| Formula | Symmetry | Functional | Remark | Result | observed |
|---|---|---|---|---|---|
| hcp elemental gadolinium | - | r2SCAN+rVV10 | - | incompressibility 39 GPa | bulk modulus = 37.9 GPa (α, 298 K) |
| Mg3TiO2(BO3)2 | Pmc2_1, No. 26 | DFT-r2SCAN | - | net spin moment 0.00 μB/atom | - |
| vanadium(II) oxide (010) surface | Pmmn, No. 59 | r2SCAN+U | - | E_ads (H2O, metal/metalloid ion site) -0.71 eV; E_ads (NH3, metal/metalloid ion site) -0.80 eV; ΔΔE_ads(H2O − NH3) at a metal/metalloid ion site 0.08 eV | - |
| Zr2Co | I4/mcm, No. 140 | DFT-r2SCAN | - | net spin moment 0.00 μB/atom | - |
| MoSb2O6 | Fmm2, No. 42 | r2SCAN+rVV10 | - | crystallographic density D_x 5.75 g/cm^3; signed distance to the hull of all other phases (positive above) 10 meV/atom; cohesive energy E_c 4.95 eV/atom | - |
| AlN | F-43m | derived from a search for surface states (r2SCAN) | - | bulk bandgap retention at the surface with a semilocal functional 85 % | - |
| Sc2InSn3 | I4_1/amd, No. 141 | DFT-r2SCAN | - | volume per atom 23.2 A^3/atom | - |
| C15 YNi2 | - | DFT-r2SCAN | - | Wulff shape elongation 1; Wulff shape flatness 1; weighted surface energy of the Wulff shape 1.604 J/m2; energy of formation of a 5 nm nanocrystal -0.183 eV/atom; sphericity of the equilibrium crystal shape 0.98 | - |
| Ga3BN4 | Cm, No. 8 | DFT-HSE06 | - | calculated min. direct gap 3.67 eV | - |
| Co6Al19 | C2/m, No. 12 | MS2 | - | crystallographic density D_x 4.05 g/cm^3; DOS(E_F) 0.28 per eV per atom | - |
| V2AlN (10-10) surface | P6_3/mmc, No. 194 | RPBE | on (10−10), O next to V, H to Al and V | RPBE energy of H2O fragments coadsorbed on neighboring sites -0.61 eV | - |
| BaLa2ZnO5 (001) surface | I4/mcm, No. 140 | the study of adsorption in HSE06 (starting from r2SCAN's structures) | - | E_ads(F) from HSE06 -0.313 eV | - |